{"formula": "MoRe3B4", "sg": "P-6m2", "xc": "r2SCAN", "magnetic moment [μB/atom]": 0.00}